Simulation summary

With r²SCAN, we obtain for PbB4O7 (space group Pmn2_1, No. 31) an energy of formation of -2.42 eV/atom. Experiment gives it a formation enthalpy of -2858 kJ/mol (298 K).
With r²SCAN, we obtain for ZrHf3Sc2C3N3 (space group Pmma, No. 51) an energy of formation of -1.60 eV/atom.
With r2SCAN+rVV10, we obtain for Li2MgSnSe4 (space group P212121) an energy of formation of -1.05 eV/atom.
Calculations on B7AsO12 (space group P-1, No. 2) with r²SCAN yield an energy of formation of -2.36 eV/atom.